harmonic transition-state theory on optB88-vdW//rev-vdW-DF2 run on the reaction IrO(MeCp)* → IrO* + (MeCp)* on Ir(100) (remark: the same calculation in rev-vdW-DF2 missed its lab check on barriers) finished: log10 k_b (s⁻¹ per site, unit coverages) at 300 °C = -1.3
HSE06 on r2SCAN geometries run on amorphous In-Ga-Zn oxide (In:Ga:Zn = 1:1:2), Ga atom (bonded to 5 O; 3.72 Å from the defect) at interstitial H (charge -1; as a hydroxyl; nearest metals Zn at 2.4 Å, Zn at 2.5 Å, Zn at 2.6 Å, Zn at 2.7 Å and In at 2.8 Å) (remark: such values missed their lab check; a learned potential made the glass; it may ionize in a larger cell; metals trap two of the electrons, and in HSE06 such forms are almost never as stable as charge +1) finished: gallium-71 quadrupolar coupling C_Q = -19.7 MHz
r2SCAN+rVV10 run on otherwise H-covered Ge(110), reaction C2H4(g) → C2H4* (addition to dangling bonds; one C atom bonds to each site) at two top atoms that face each other across a trough (bare Ge and bare Ge), 1.36 nm² cell finished: ZPE(TS) − ZPE(adsorbed state) = -0.03 eV, ΔZPE of the transition state relative to the separated reactants = 0.04 eV, ZPE correction to the adsorption energy of the unreacted adsorbed state = 0.07 eV, change in the product's energy relative to the separated reactants on including ZPE = 0.11 eV
rev-vdW-DF2 run on SiH4 adsorbed on Si-terminated TaSi2(10-12) precovered with 6.5 I per nm², 1.53 nm² surface supercell (remark: the search may have missed a lower arrangement of the layer; a rough estimate, and no saddle; the path's top lies elsewhere) finished: E_pen through the adlayer (relative to the gas phase) = 1.34 eV
r2SCAN on HSE06 geometries run on alpha-quartz silica, oxygen self-interstitial paired with a zirconium-on-silicon substitution, charge -1, spin 1/2, about C1 symmetry, nucleus: Si with 4 O at 1.59 to 1.63 Å, 2.92 Å from the atom with the most spin finished: Voronoi spin population of the atom = 0.000 electrons
LC-ωPBE-D3(BJ)/SMD//B3LYP-D4 run on aqueous-phase Si–Br bond breaking induced by the OH⁻ ion in Si(SiH3)3–Br (model cluster for halogen-etched silicon), with 4 extra water molecules treated explicitly, 1 mol L⁻¹ etchant, direct pathway involving no adduct (remark: this method missed its lab check; no saddle was found, so a constrained structure stands in for it) finished: transition-state free energy relative to infinitely separated reactants at 25 °C (Si–O bond forms as Si–Br bond breaks, with H transfer) = 34.0 kJ/mol
harmonic transition-state theory on r2SCAN+rVV10//rev-vdW-DF2 run on adsorbed cyclo[C(CH3)(SiCl2)CHCHCHCH] → adsorbed methylcyclopentadienyl + adsorbed SiCl2 on HfSi(210), Si-terminated, axes b < c < a (remark: the same calculation in rev-vdW-DF2 missed its lab check on barriers) finished: log10 of the forward rate constant in s⁻¹ at 200 °C = 8.2, log10 of the forward rate constant in s⁻¹ at 300 °C = 9.3, log10 of the forward rate constant in s⁻¹ at 400 °C = 10.1, log10 k_b (s⁻¹ per site, unit coverages) at 300 °C = 3.9
r2SCAN-D4//ωB97X-D3(BJ) run on the gas-phase dissociative ionization e⁻ + ZrPh(OMe)3 → Zr(OMe)3⁺ + Ph + 2 e⁻ (remark: not checked against measurements) finished: E_th (thermochemical, 0 K) = 9.11 eV
LAK on r2SCAN geometries run on a-InZnO (In:Zn = 1:2), O atom (bonded to 4 Zn; 2.99 Å from the defect) at an O vacancy holding one H (charge +1; as H on metal; the missing O was bonded to 2 In and 2 Zn; nearest metals Zn at 2.0 Å, In at 2.1 Å, Zn at 2.1 Å, In at 2.5 Å and Zn at 2.9 Å) (remark: such values missed their lab check; a learned potential made the glass) finished: C_Q (e²qQ/h) of ¹⁷O = 2.55 MHz
HSE06 on r2SCAN+rVV10 geometries run on wurtzite ZnO with 25% Cd on the cation sublattice, (0001) epitaxial film, +1% biaxial strain, alloy modeled by one Zn36Cd12O48 SQS, polarization reversal of 48 formula units along the lowest path found without constraints (remark: not checked against measurements) finished: energy barrier for polarization reversal = 47.3 meV per formula unit
HSE06 on r2SCAN geometries run on amorphous In-Ga-Zn oxide (In:Ga:Zn = 2:1:3), O atom (bonded to 3 In; 3.60 Å from the defect) at an O vacancy holding two H (charge +2; as one H on metal and a hydroxyl; the missing O was bonded to 1 Ga and 3 Zn; nearest metals Zn at 1.9 Å, Zn at 2.0 Å, Zn at 2.3 Å, Ga at 3.1 Å and Zn at 3.4 Å) (remark: such values missed their lab check; a learned potential made the glass) finished: C_Q (e²qQ/h) of ¹⁷O = 4.98 MHz
DFT-r2SCAN run on a-GaZnO (Ga:Zn = 1:2), Ga atom (bonded to 4 O; 3.54 Å from the defect) at an O vacancy holding one H (charge +1; as H on metal; the missing O was bonded to 1 Ga and 3 Zn; nearest metals Zn at 1.8 Å, Zn at 1.9 Å, Zn at 2.8 Å, Ga at 3.0 Å and Zn at 3.2 Å) (remark: such values missed their lab check; a learned potential made the glass; includes a lasting rearrangement of the glass) finished: gallium-71 quadrupolar coupling C_Q = 8.9 MHz, quadrupolar asymmetry parameter η_Q = 0.88
PBEsol on HSE06 geometries run on theta-alumina, fluorine-on-oxygen substitution paired with a fluorine-on-oxygen substitution, charge +1, spin 1/2, on the O site with 3 Al at a mean 1.83 Å and the O site with 3 Al at a mean 1.79 Å, about C1 symmetry, nucleus: Al with 3 O at 1.75 to 1.80 Å and 1 F at 1.98 Å, 2.71 Å from the atom with the most spin (remark: this charge is never the stable one) finished: ²⁷Al nuclear quadrupole coupling constant (NQCC) = 17.0 MHz, Voronoi spin population of the atom = 0.219 electrons
DFT-HSE06 run on C-type yttrium oxide, bismuth-on-yttrium substitution, Y sublattice position coordinated by 6 O atoms, mean separation 2.28 Å, total spin magnetization 1 μB (charge state -1), 0 μB (charge state -2), metastable state of the -1 defect (remark: one charge is never the lowest (negative U); the host also self-traps holes; such energies were too low in their lab check) finished: vertical optical emission energy, defect to valence band, charge -2 before capture = 3.30 eV, optical ionization energy (vertical) for hole detrapping from charge -1 = 5.61 eV
harmonic transition-state theory on RPBE//rev-vdW-DF2 run on reaction MoH2Cp2* + H* → MoHCp2* + H2* on Mo(110) precovered with 4.6 H per nm², 1.75 nm² surface supercell (remark: an adsorbate's ring lies on the surface, and has nearly left its metal; only an estimate, as no saddle converged; may be too fast, as any rise to the separated fragments isn't counted) finished: common logarithm of the rate constant of the forward reaction in s⁻¹ per site, at 200 °C and unit coverages = -11.2, common logarithm of the rate constant of the forward reaction in s⁻¹ per site, at 300 °C and unit coverages = -6.9, common logarithm of the rate constant of the forward reaction in s⁻¹ per site, at 400 °C and unit coverages = -3.9
HSE06 on r2SCAN geometries run on a-InGaO (In:Ga = 2:1), In atom (with a share of the trapped electrons; neighbours O at 2.09, 2.23, 2.31 and 2.49 Å; nearest metal Ga at 3.34 Å; 3.39 Å from the defect) at interstitial H (charge -1; as a hydroxyl; nearest metals Ga at 2.6 Å, In at 2.7 Å, In at 2.7 Å, In at 2.8 Å and Ga at 3.0 Å) (remark: such values missed their lab check, which had only other elements; a learned potential made the glass; it may ionize in a larger cell; metals trap two of the electrons, and in HSE06 such forms are almost never as stable as charge +1; the sign means little, as η is near 1) finished: ¹¹⁵In NMR quadrupolar coupling parameter C_Q = 230 MHz, quadrupolar asymmetry parameter η_Q = 1